{"formula": "ordered CdSe0.8Te0.2", "sg": "I4/mmm, No. 139", "xc": "r2SCAN", "ΔEf [eV/atom]": -0.58}
{"formula": "HgPb3Se2Te2", "sg": "Cmmm, No. 65", "case": "+1.2% (010) biaxial strain", "xc": "PBEsol", "remark": "doubtful", "strain energy [meV atom⁻¹]": 3.461}
{"formula": "brookite TiO2", "sg": "Pbca, No. 61", "case": "under +3.6% shear between [001] and [100]", "xc": "optPBE-vdW", "hole conductivity effective mass (directional harmonic mean) [m₀]": 1.541, "measured": "unstrained TiO2 (anatase, I41/amd): hole mass = 0.8 m_e (298 K)"}
{"formula": "Pt5Zn", "sg": "P4/mmm, No. 123", "xc": "PBEsol", "second-order elastic constant C33 [GPa]": 315.9, "second-order elastic constant C44 [GPa]": 79.71, "Poisson's ratio (Voigt–Reuss–Hill average)": 0.377, "longitudinal sound speed in the polycrystalline material [km s⁻¹]": 4.217, "polycrystalline shear wave velocity [km s⁻¹]": 1.873, "Debye temperature derived from elastic moduli [K]": 257.0}
{"formula": "CdMnTe2", "sg": "Cm", "case": "+2% biaxial strain in the (001) plane, other dimensions held", "xc": "LDA", "largest on-site spin moment [μB]": 4.682}
{"formula": "Al2NP", "sg": "Pmma, No. 51", "xc": "PET-MAD-S 1.6+D3(BJ) (machine-learned potential)", "remark": "doubtful: the cells may differ in a second way, such as a distortion that only some of them made, so their differences needn't come from the stated change", "volume per atom [A^3/atom]": 14.1}
{"formula": "Ni7Ag2", "sg": "P-62m, No. 189", "case": "in the Ni7Cu2 lattice", "xc": "r2SCAN", "near-Fermi-level density of states (DOS, window half-width ≈ 0.2 eV) [states/eV per atom]": 1.052, "spin polarization near the Fermi level [%]": -74.47, "largest on-site spin moment [μB]": 0.810}
{"formula": "CO2", "sg": "Pbcn, No. 60", "case": "at 2 GPa", "xc": "r²SCAN+D4", "me* [m₀]": 0.72}
{"formula": "KSe3", "sg": "C2, No. 5", "xc": "r2SCAN", "ΔEf [eV/atom]": -0.56}
{"formula": "PtCo2Ge4", "sg": "R-3m, No. 166", "xc": "PBEsol", "near-Fermi-level density of states (DOS, window half-width ≈ 0.2 eV) [states/eV per atom]": 0.479}
{"formula": "Ga5AlP4Sb2", "sg": "Pmm2, No. 25", "xc": "PBEsol", "theoretical energy band gap [eV]": 0.29}
{"formula": "Ti2NiAs", "sg": "P2_1/m, No. 11", "xc": "r2SCAN", "average distance from the Ti site to its first coordination shell [Å]": 2.749}
{"formula": "Pb2GeS3", "sg": "Amm2, No. 38", "xc": "SevenNet-0 (machine-learned potential)", "frequency of the lowest Γ-point optical mode (negative values denote imaginary frequencies) [1/cm]": -134.4}
{"formula": "Ta3Zr2Fe2", "sg": "C2/m, No. 12", "case": "+2.4% (001) biaxial strain", "xc": "PET-OMAD-S (machine-learned potential)", "strain energy [meV atom⁻¹]": 10.03, "avg. in-plane stress (+ = tension) [GPa]": 3.898}
{"formula": "Co3Zn2Pb", "sg": "P-3m1", "xc": "r2SCAN", "mass per unit volume [g/cm³]": 10.88, "average nearest-neighbor distance [Å]": 2.473, "unit cell dimension a [Å]": 4.174, "lattice parameter c [Å]": 5.209, "average distance from the Pb site to its 8 nearest neighbors [Å]": 2.586}
{"formula": "MgHg2ZnTe4", "sg": "P-4m2, No. 115", "case": "uniaxially strained by +0.5% along [001]", "xc": "HSE06", "unit cell dimension a [Å]": 4.541, "lattice parameter c [Å]": 12.92, "mass per unit volume [g/cm³]": 6.240, "average nearest-neighbor distance [Å]": 2.764, "minimum distance from Hg to its nearest neighbors [Å]": 2.832, "distance from Hg to its farthest first-shell neighbor [Å]": 2.834}
{"formula": "Cu2ZnGeS4", "sg": "Ama2", "xc": "PET-MAD-S 1.6 (machine-learned potential)", "volume per atom [A^3/atom]": 18.6}
{"formula": "ScAl2Ga2N5", "sg": "C2, No. 5", "xc": "HSE06", "ΔEf [eV/atom]": -1.15}
{"formula": "ZrSnTe4", "sg": "Cmc2_1, No. 36", "case": "uniaxially strained by +2.25% along [010]", "xc": "PET-OMat-S+D3(BJ) (machine-learned potential)", "volume per atom [A^3/atom]": 30.6}
{"formula": "B1 NaF", "case": "biaxially strained by +1.6% in the (001) plane, cell otherwise fixed", "xc": "SevenNet-l3i5 (machine-learned potential)", "strain energy [meV atom⁻¹]": 2.057, "avg. in-plane stress (+ = tension) [GPa]": 1.515}
{"formula": "TaNbCo4Mo2", "sg": "P-4m2, No. 115", "case": "+1% (001) biaxial strain", "xc": "PBEsol", "near-Fermi-level density of states (DOS, window half-width ≈ 0.2 eV) [states/eV per atom]": 1.315, "strain energy [meV atom⁻¹]": 1.167, "avg. in-plane stress (+ = tension) [GPa]": 1.883}
{"formula": "La2NiCdO6", "sg": "R3, No. 146", "case": "R3-ordered, unlike-pair fraction 43%", "xc": "r2SCAN", "hole conductivity effective mass (directional harmonic mean) [m₀]": 3.920, "energy measured from that of the R-3 ordering with an unlike-pair fraction of 57% [meV atom⁻¹]": 84.38}
{"formula": "PdPtB", "sg": "P2/m, No. 10", "xc": "TM", "near-Fermi-level density of states (DOS, window half-width ≈ 0.4 eV) [states/eV per atom]": 0.271}
{"formula": "TiCu5", "sg": "F-43m", "xc": "PBEsol", "ΔEf [eV/atom]": -0.02}